compound	symmetry	case	method	remark	result	measured
wurtzite zinc selenide	-	-	revPBE+D3(BJ)	-	calculated band gap 1.46 eV	band gap 2.8 eV (wurtzite)
cobalt monogermanide (CoGe)	Pm$\bar{3}$m	-	LDA	-	volume 11.5 Å³ per atom	-
ordered CdSnS$_{1.5}$Se$_{0.5}$	Cm	2 GPa	mBJ	-	calculated band gap 0.66 eV	-
hafnium zirconium nitride HfZrN	Cmmm	-3.6% (100) biaxial strain, out-of-plane dimension fixed	SevenNet-l3i5 (machine-learned potential)	-	energy relative to the unstrained cell 55.08 meV/atom; mean in-plane stress, positive in tension -16.70 GPa	-
niobium titanium vanadium silicide NbTiV$_{2}$Si$_{4}$	Pmmm	+2% (010) biaxial strain, out-of-plane dimension fixed	PBEsol	-	mean distance to the nearest neighbour 2.543 Å; shortest distance from Nb to its first shell of neighbours 2.657 Å; longest distance from Nb to its first shell of neighbours 2.931 Å	-
ordered Mg$_{0.5}$Zn$_{0.5}$S	P3m1	-	PBEsol	-	calculated smallest direct gap 2.381 eV	-
Cd$_{2}$PI	R3m	under biaxial strain of -1.5% in the (0001) plane	PBE+D3	-	volume 30.8 Å³ per atom	-
MoSSe	-	sheet, +2% uniaxial strain in its plane, at right angles to a shortest lattice vector	r2SCAN+rVV10	doubtful	ionization energy 6.23 eV	-